Simulation summary

compound & space group & system & method & remark & result \\
\hline
La4Pb2O & I4/mmm & - & LAK & - & computed band gap 0.00 eV \\
Ti3Pd13 & P-6m2 & on the lattice of Ti3Ni13 & PBEsol+DMFT & doubtful: differences from other cells or methods may come from unequal k-meshes, smearings or other settings & mass enhancement of the quasiparticles 1.042 \\